First-principles data

According to HSE06, an adatom of Ni on free-standing monolayer WS2 (2H) under 2% biaxial tension (remark: a hybrid suits the metal reservoir poorly; not checked against measurements) has a formation energy when neutral (from fcc Ni) of 1.64 eV. At the r2SCAN level, vanadium on the Cu site in copper dialuminide (CuAl2) in I4/mcm shows a Bader charge of V of -0.33 e, a magnetic moment of V of 1.61 μB, a relaxation volume of 7.1 Å³, a shortest V-Cu distance of 2.43 Å and a shortest V-Al distance of 2.59 Å. According to r2SCAN on HSE06 geometries, H at an interstitial site complexed with an O monovacancy in zirconium silicate (ZrSiO4) in I41/amd (charge 0, spin 1/2, about Cs symmetry, nucleus: O with 1 Si at 1.63 Å and 2 Zr at 2.09 to 2.27 Å, 5.83 Å from the atom with the most spin) (remark: this charge is never the stable one; in a test radical the isotropic part was over 25% off the all-electron value) has an isotropic ¹⁷O hyperfine coupling a of -12.8 MHz and an axial ¹⁷O hyperfine coupling b (A∥ = a + 2b) of -0.80 MHz. According to r2SCAN+rVV10, the band of the bend of NH bonded to two Si (mixed with the antisymmetric Si-N stretch of NH bonded to two Si; one mode per cell) at the reacting site after the step O-H* + SiMe3(NMe2) → O-SiMe3* + HNMe2 on OH/NH-terminated β-Si3N4(0001) (6.0 OH nm⁻², 6.0 NH nm⁻²) (1.5 nm² cell) (remark: such values missed their lab check in r2SCAN+rVV10; the product may have lower forms) has a harmonic wavenumber of 1184 cm-1. At the PBE0-D3(BJ)/SMD//B3LYP-D4 level, the aqueous cleavage of the Si-Si bond of SiH3-SiH3 (a cluster model of silicon) by HF (6 further explicit waters, etchant at 1 mol/L, associative path) (remark: this method missed its lab check; the change with temperature is unreliable) shows a log10 of the Eyring rate per bond in s⁻¹ (80 °C, 1 mol/L of etchant) of -3.5. According to HISS, oxygen vacancy in amorphous In–Al–O (In:Al = 2:1) (mean over sites, Fermi level at the conduction band minimum, against ½O2) (remark: a learned potential made the glass; not checked against measurements) has a formation energy (charge +2) of 4.13 eV. According to HSE06 on r2SCAN geometries, arsenic on the indium sublattice at the P-core 30° Shockley partial dislocation in indium phosphide (InP) in F-43m (Burgers vector 1/6⟨112⟩, line along ⟨110⟩, glide plane (111), core structure: glide set, with its core atoms paired along the line, one defect per 16.7 Å of line) (remark: the same calculation in r2SCAN missed its lab check in Si) has a binding energy to the dislocation (positive if they attract, Fermi level 0.55 eV above the valence band) of 0.50 eV and a binding energy to the dislocation (positive if they attract, Fermi level 1.29 eV above the valence band) of 0.93 eV. According to harmonic transition-state theory on RPBE//rev-vdW-DF2, the reaction Ni(CH2CHCH2)(Cp)* → Ni(Cp)* + CH2CHCH2* on Ni/Si-terminated NiSi(111) precovered with 2.6 Si per nm² (1.16 nm² cell) (remark: may be too fast, as any rise to the separated fragments isn't counted) has a log10 of the forward rate constant in s⁻¹ (200 °C) of 8.3, a log10 of the forward rate constant in s⁻¹ (300 °C) of 9.2 and a log10 of the forward rate constant in s⁻¹ (400 °C) of 9.8. At the r2SCAN level, H at an interstitial site complexed with an O monovacancy in ferroelectric orthorhombic hafnia (charge -3, at a 3-fold site of O, C1 symmetry) (remark: the structure may be metastable in r2SCAN) shows a mean distance from H to 2 Hf neighbours (for the defect's H) of 1.897 Å and a net spin moment of 0 μB. According to HSE06-D3(BJ)//r2SCAN+rVV10, the reaction O-SiHCl2* + H2 → O-SiH2Cl* + HCl (co-reactant's ligand exchange; following O-H* + SiHCl3 → O-SiHCl2* + HCl; the grafted Si is bonded to one O of the surface) on low-cristobalite SiO2(101) carrying 4.9 single (Q³) SiOH groups per 100 Å² (1.63 nm² cell) has a lowest unoccupied level of the slab (after the step, with any gaseous product gone, relative to vacuum) of -1.28 eV. At the RPBE//rev-vdW-DF2 level, H2O* dissociation to OH* + H* on C2H5/Ru(10-15) with 5.9 C2H5 species/nm² (1.35 nm² cell) (remark: the layer has a lower arrangement that the search missed; the search may have missed a lower arrangement of the layer; it binds differently on the clean surface) shows an energy of the transition state less that on the clean surface, both relative to the gas of 0.93 eV. At the r2SCAN level, In hopping between interstitial positions in Ti2AlN in P63/mmc shows a magnetic moment of In (at the transition state) of 0 μB, a relaxation volume (at the transition state) of 19.1 Å³, a shortest In-Al distance (at the transition state) of 2.41 Å and a shortest In-Ti distance (at the transition state) of 2.76 Å. At the harmonic transition-state theory on optB88-vdW//rev-vdW-DF2 level, the Mo(321) surface reaction Mo(cyclo[CCHCHCHCHCH])* → Mo* + cyclo[CCHCHCHCHCH]* in the presence of 7.2 C per nm² (1.11 nm² cell) (remark: the same calculation in rev-vdW-DF2 missed its lab check on clean surfaces' barriers; the surface itself rearranges; the layer rearranges into a higher form than its reference, and a lower one may exist; the barrier may be far too high, as the path may not begin at the reactant's lowest pose) shows a log10 of the forward rate constant in s⁻¹ (200 °C) of -4.2, a log10 of the forward rate constant in s⁻¹ (300 °C) of -1.0 and a log10 of the forward rate constant in s⁻¹ (400 °C) of 1.2. At the optB88-vdW//rev-vdW-DF2 level, the reaction HfCpCl3* → HfCpCl2* + Cl* on Hf/N-terminated HfN(100) (remark: this method puts whole depositions too far uphill) shows a reaction energy (each species adsorbed separately) of -0.04 eV. According to HSE06 on r2SCAN geometries, an extra Ru atom in amorphous TeO2 (Fermi level at mid-gap) (remark: not checked against measurements; a learned potential made the glass) has a most stable charge state of 1 e. According to RPBE on rescaled PBEsol geometries, the open step (edge ∥ [11-2]) on the (111) surface (N termination) of titanium nitride (TiN) in Fm-3m (unreconstructed, one layer high, from the vicinal (243) surface with terraces 8.9 Å wide, lowest-energy edge termination in PBEsol at midway chemical potentials, whose least coordinated atom is N with 3 neighbours, with 1 fewer N atom per period than the crystal and its terraces would have) (remark: the same calculation in r2SCAN+rVV10 missed its lab check; a single point with large forces left, so relaxing it would change the energy; the unreconstructed terrace may be unstable against steps) has a step formation energy per period (chemical potentials midway between the pure elements' limits) of -1530 meV, a step formation energy per length (chemical potentials midway between the pure elements' limits) of -291.8 meV/Å, a step formation energy per period (Ti-rich, at pure Ti's chemical potential) of -3064 meV and a step formation energy per period (N-rich, at pure N's chemical potential) of 5 meV. At the PBE0-D3(BJ)//ωB97X-D3(BJ) level, the protolytic cleavage of a ligand from TaBr5 by (CH3)3CNH2 yielding Ta((CH3)3CNH)Br4 and HBr in the gas phase (remark: the same calculation in ωB97M-V missed its lab check on transition metals' reaction enthalpies) shows a reaction enthalpy at 298 K of 13.1 kJ/mol. At the r2SCAN on HSE06 geometries level, B on C's site next to Mg on Si's site in 4H-SiC in P63mc (4H polytype, charge 0, spin 1/2, on the hexagonal site of Si and the quasi-cubic site of C, about C1 symmetry, nucleus: Si with 4 C at 1.86 to 1.88 Å, 1.86 Å from the atom with the most spin) (remark: this charge is never the stable one; the isotropic part lacks core polarization) shows an isotropic ²⁹Si hyperfine coupling a of 21.1 MHz and an axial ²⁹Si hyperfine coupling b (A∥ = a + 2b) of 0.55 MHz. At the r2SCAN level, an O atom (bonded to 3 Ga; 3.16 Å from the defect) at an O vacancy holding one H (charge -1; as H on metal; the missing O was bonded to 2 Ga and 2 Zn; nearest metals Zn at 1.6 Å, Ga at 1.8 Å, Ga at 2.1 Å, Zn at 2.2 Å and Ga at 3.2 Å) in amorphous oxide of Ga and Zn in the atomic ratio 5:1 (remark: such values missed their lab check; a learned potential made the glass; metals trap two of the electrons) shows a quadrupole coupling C_Q of ¹⁷O of 5.00 MHz and a field-gradient asymmetry η of 0.34. At the PBEsol on HSE06 geometries level, an O vacancy (charge +2; 2.5 Å into the amorphous SiO2 from the interface at the C face (000-1) of 4H-SiC; nearest its centre are Si at 2.1 Å, O at 2.2 Å and O at 2.6 Å) in a stack of SiO2 on the polar faces of 4H-SiC (remark: atoms' shifts narrowly missed their lab check; one small model of the interface; atoms move off their sites) shows an initial-state Si 2p binding-energy shift caused by the defect (one atom 3.4 Å from the defect's centre) of 1.24 eV, an initial-state Si 2p binding-energy shift caused by the defect (one atom 3.7 Å from the defect's centre) of 1.12 eV, an initial-state Si 2p binding-energy shift caused by the defect (one atom 3.8 Å from the defect's centre) of 1.27 eV and an initial-state Si 2p binding-energy shift caused by the defect (one atom 3.9 Å from the defect's centre) of 0.86 eV. According to collision-limit rate theory on CCSD(T)//ωB97X-D3(BJ), the vapor-phase ligand metathesis of Al(C2H5)F2 with Zn(C2H5)2 giving Al(C2H5)2F and Zn(C2H5)F (remark: not checked against measurements; no saddle was found, and the real rate may be far lower; one step's saddle wasn't found in DFT) has a log10 of an upper bound on the rate constant in cm³ molecule⁻¹ s⁻¹ (100 °C, high-pressure limit) of -22.0, a log10 of an upper bound on the rate constant in cm³ molecule⁻¹ s⁻¹ (200 °C, high-pressure limit) of -19.3, a log10 of an upper bound on the rate constant in cm³ molecule⁻¹ s⁻¹ (300 °C, high-pressure limit) of -17.5 and a log10 of an upper bound on the rate constant in cm³ molecule⁻¹ s⁻¹ (400 °C, high-pressure limit) of -16.3. At the r2SCAN level, an O atom (bonded to 3 In; 3.81 Å from the defect) at an O vacancy (charge +2; the missing O was bonded to 2 In and 1 Zn; nearest metals In at 2.1 Å, Zn at 2.4 Å, In at 3.0 Å, Zn at 3.0 Å and In at 3.2 Å) in amorphous oxide of In and Zn in the atomic ratio 2:1 (remark: such values missed their lab check; a learned potential made the glass; includes a lasting rearrangement of the glass) shows a quadrupole coupling C_Q of ¹⁷O of 2.81 MHz and a field-gradient asymmetry η of 0.83. At the ωB97X-D3(BJ) level, the gas-phase addition Mo((CH3)3CN)2Cl2 + N2H4 → Mo((CH3)3CNH)((CH3)3CN)(NH2NH)Cl2 shows a H-N distance (broken bond, in the product) of 3.55 Å, a H-N Mayer bond order (broken bond, in the product) of 0.00, a Mo-N distance (new bond in the product) of 2.04 Å, a Mo-N Mayer bond order (new bond in the product) of 1.47, a H-N distance (new bond in the product) of 1.02 Å and a H-N Mayer bond order (new bond in the product) of 0.93. According to HISS, interstitial hydrogen near the interface of amorphous Al2O3 on (-201) β-Ga2O3 (0.2 Å into the β-Ga2O3 from interface 1, bonded to 1 O at charge +1, bonded to 3 Al at charge -1) (remark: one site in one model; the same calculation in HSE06 missed its lab check) has a transition level above valence band of β-Ga2O3 (+1/-1) of 5.08 eV.